First-principles data

Formula  Case  Theory  Remark  gas-phase electronic component of the free-energy barrier at 25 °C [kJ/mol]  Continuum solvation contribution to the Gibbs energy of activation at 25 °C [kJ/mol]  ZPE contribution to ΔG‡ at 25 °C [kJ/mol]  Thermal enthalpy contribution to the Gibbs free energy of activation at 25 °C [kJ/mol]  Entropic barrier −TΔS‡ at 25 °C [kJ/mol]
aqueous oxidation of the Si-Si bond of Si(NH2)3-SiH3 (a cluster model of silicon-rich nitride) by HO2⁻  stepwise oxidation mechanism, 3 additional explicit waters, etchant concentration 1 mol/L  ωB97M-V/SMD//B3LYP-D4  this method missed its lab check  -92.9  61.3  13.2  -3.1  58.9
aqueous cleavage of the Si-O bond of Si(OH)3-OAs(OH)2 (a cluster model of arsenic-doped oxide) by HO2⁻ (keeping its O-O bond)  3 added explicit waters, c(etchant) = 1 mol/L, along the associative path  ωB97M-V/SMD//B3LYP-D4  this method missed its lab check  104.3  -53.5  -7.3  3.5  -7.7
H2O2-induced Zr–N bond breaking without O–O dissociation at an oxidized zirconium nitride surface in water (cluster model: ZrF3-NH2)  3 additional explicit water molecules, 1 M etchant, pathway in which the metal first binds the incoming group  ωB97M-V/SMD//B3LYP-D4  this method missed its lab check; the metal has fewer neighbors than in many solids, so may react far more easily than its film; the metal may hold too few waters; ωB97M-V's barriers on metals are below measured ones  70.8  -27.9  1.4  -1.7  4.9
breaking of the silicon-silicon bond in Si(OH)3-SiF3 (a molecular model of silicon) by HF under aqueous conditions  3 added explicit waters, c(etchant) = 1 mol/L, along the associative path  ωB97M-V/SMD//B3LYP-D4  this method missed its lab check  -9.9  -23.9  13.3  -2.2  56.5
the aqueous oxidation of the Ge-Ge bond of GeH(GeH3)2-GeH3 (a cluster model of germanium) by H2O2 with HF  3 further explicit waters, etchant at 1 mol/L, its parts already together, one-step oxidation  ωB97M-V/SMD//B3LYP-D4  this method missed its lab check; B3LYP-D4 and ωB97M-V disagree, so the saddle may be misplaced; probably too high, as this functional overestimates saddles with a long O-O bond; ωB97M-V's barriers for Ge and SiGe are far above those from measured etch rates  115.1  5.9  -10.1  4.6  45.0
HF2⁻-induced rupture of the Si–Si bond in the model silicon cluster SiH3-SiH3 in water  4 added explicit waters, c(etchant) = 1 mol/L, along the associative path  ωB97M-V/SMD//B3LYP-D4  this method missed its lab check  30.1  28.5  -5.8  0.9  43.2
splitting of Si(OH)3–CH3 (a cluster mimicking low-k organosilica) at the Si–C bond by HF under aqueous conditions  6 added explicit waters, c(etchant) = 1 mol/L, along the associative path  ωB97M-V/SMD//B3LYP-D4  this method missed its lab check  87.4  13.2  8.1  -1.8  57.6
aqueous oxidation of Si(OH)F2-CH3 (low-k organosilicate cluster model) at its Si-C bond by HO2⁻  stepwise oxidation mechanism, 3 additional explicit waters, etchant concentration 1 mol/L  ωB97M-V/SMD//B3LYP-D4  this method missed its lab check; probably too high, as this functional overestimates saddles with a long O-O bond  132.0  -11.0  -6.9  -0.7  3.6
Ge–O bond cleavage in Ge(OGeH3)2(OH)-OGeH3 (a cluster model of GeO2) by OH⁻ in aqueous solution  3 added explicit waters, c(etchant) = 1 mol/L, along the associative path  ωB97M-V/SMD//B3LYP-D4  this method missed its lab check  2.6  33.4  -2.0  -5.3  12.0
low-k OSG hydrolysis in water with NH3 assisting (cluster Si(OH)2F-CH3, Si-C bond broken)  3 added explicit waters, c(etchant) = 1 mol/L, along the associative path  ωB97M-V/SMD//B3LYP-D4  this method missed its lab check  81.0  14.7  3.2  -2.4  57.2
Si–H bond cleavage in Si(OH)3-H by NH2O⁻ in aqueous solution  3 added explicit waters, c(etchant) = 1 mol/L, along the associative path  ωB97M-V/SMD//B3LYP-D4  this method missed its lab check  77.3  -1.0  -12.1  -1.0  1.9
the aqueous cleavage of the Ga-O bond of GaF2(H2O)-OGa(OH)2(H2O) (a cluster model of Ga2O3) by acid hydrolysis with H3O⁺  3 further explicit waters, etchant at 1 mol/L, hydrolysis  ωB97M-V/SMD//B3LYP-D4  this method missed its lab check; the metal has fewer neighbors than in many solids, so may react far more easily than its film; the metal may hold too few waters; ωB97M-V's barriers on metals are below measured ones; forms with a further bridge, which can be much lower, were left out  68.8  -27.5  1.9  -4.7  9.7
the aqueous cleavage of the Hf-O bond of Hf(OH)3-OHf(OH)3 (a cluster model of HfO2) by H3PO4  1 further explicit water, etchant at 1 mol/L, a path on which the metal first binds the new group  ωB97M-V/SMD//B3LYP-D4  this method missed its lab check; the metal has fewer neighbors than in many solids, so may react far more easily than its film; the metal may hold too few waters; ωB97M-V's barriers on metals are below measured ones; forms with a further bridge, which can be much lower, were left out  86.9  -36.5  0.5  -7.3  16.1
aqueous cleavage of the Si-Sb bond of SiH2(OH)-SbH2 (a cluster model of antimony-doped silicon) by water (helped by H3PO4)  microsolvated by 3 additional H2O, c(etchant) = 1 mol/L, direct path without an adduct  ωB97M-V/SMD//B3LYP-D4  this method missed its lab check  1.4  16.9  3.0  -2.5  57.1
HF2⁻-induced splitting of the Ta–N bond in the oxidized tantalum nitride surface model TaO(OH)2-NHTaO(OH)2 under aqueous conditions  3 additional explicit water molecules, 1 M etchant, pathway in which the metal first binds the incoming group  ωB97M-V/SMD//B3LYP-D4  this method missed its lab check; the metal has fewer neighbors than in many solids, so may react far more easily than its film; the metal may hold too few waters; ωB97M-V's barriers on metals are below measured ones; forms with a further bridge, which can be much lower, were left out  60.0  -9.6  -3.8  0.3  -1.0
aqueous cleavage of the Si-H bond of Si-H on the dimer of a nine-atom cage cut from Si(100) and capped with H (a cluster model of silicon) by HF with H3O⁺  3 more waters included explicitly, 1 mol dm⁻³ etchant with its components already associated, proceeds directly with no adduct  ωB97M-V/SMD//B3LYP-D4  this method missed its lab check  106.4  -24.8  1.7  2.5  51.7